- C$_{5}$H$_{10}$N$_{10}$S$_{2}$ [P$\bar{1}$]: rVV10 lowest zone-center optical phonon frequency (negative if imaginary) 29.85 cm⁻¹
- Y$_{4}$C$_{3}$ [I$\bar{4}$3d], under an applied pressure of 1.5 GPa: mTASK conduction-band effective mass 0.24 m0